Simulation summary

Task: estimate the evGW0 result for CF<sub>4</sub> in C2/c.
Answer: theoretical electronic band gap 16.24 eV

Q: What does r²SCAN+rVV10 give for Au<sub>4</sub>F<sub>5</sub>Li in I4?
A: The volume per atom is 12.9 Å3/atom.

Task: estimate the the RPA on formation and cohesion (on r²SCAN's orbitals) result for GaO<sub>4</sub>Sb in Cmmm.
Answer: RPA cohesive energy 4.37 eV atom⁻¹ and RPA formation energy -1.82 eV atom⁻¹

Task: estimate the r²SCAN+U result for Na<sub>2</sub>Ni<sub>7</sub>O<sub>14</sub> in P-1.
Answer: ΔE<sub>f</sub> -0.98 eV atom⁻¹

Task: estimate the HSE06 result for Al<sub>2</sub>AsP in I-42d.
Answer: theoretical electronic band gap 2.14 eV

Q: What does r2SCAN give for AlHNaP in P6<sub>3</sub>mc?
A: The bulk modulus B is 44 GPa.

Task: estimate the r²SCAN+rVV10 result for Bi<sub>4</sub>PbTe<sub>7</sub> in P-3m1.
Answer: mass per unit volume 7.69 g/cm^3, energy above the convex hull of competing phases 1 meV/atom and cohesive energy 2.87 eV atom⁻¹
When it is measured, the density is 7.91 g/cm³ (trigonal, X-ray density).

Task: estimate the r2SCAN result for Ti2In2N in P63/mmc.
Answer: magnetization M 0.00 μ_B/atom

Q: What does derived from the RPA on the spins' coupling (on r²SCAN+U's orbitals) give for Li2MnSiO4 in Pmn21 (remark: too small to rank the orders)?
A: The E<sub>FM</sub> − E<sub>AFM</sub> for the lowest antiparallel configuration (RPA) is 4.5 meV per magnetic atom.

Q: What does r2SCAN give for PSY<sub>2</sub> in R-3m?
A: The volume per atom is 22.1 Å3/atom.

Q: What does PBEsol+DMFT at 600 K give for O<sub>9</sub>V<sub>3</sub>Zr in Cc?
A: The DMFT magnetic-ion character of the band-edge states (lesser of the two edge values, 0 if there is no gap or a broad band defines it) is 38 %.

Q: What does the RPA on formation and cohesion (on r²SCAN's orbitals) give for BeCaHSb in P3m1?
A: The RPA cohesive energy is 3.11 eV atom⁻¹ and the RPA formation energy is -0.65 eV atom⁻¹.

Q: What does G₀W₀@HSE06 with spin-orbit coupling give for tiemannite (HgSe)?
A: The E<sub>inv</sub> (G0W0, negative for inverted bands) is -0.32 eV and the G₀W₀ margin of the topological class is 0.32 eV.

Q: What does r2SCAN give for Cu<sub>3</sub>GaS<sub>4</sub> in I-42m?
A: The volume per atom is 17.9 Å3/atom.

Task: estimate the r²SCAN+rVV10 result for NaPS<sub>4</sub>Sr in P2<sub>1</sub>/m.
Answer: theoretical electronic band gap 2.73 eV

Task: estimate the r2SCAN result for Ac<sub>3</sub>La in P6<sub>3</sub>/mmc.
Answer: mass per unit volume 7.61 g/cm^3, energy above the convex hull of competing phases 23 meV/atom, cohesive energy 3.62 eV atom⁻¹ and density of states at the Fermi energy 1.68 per eV per atom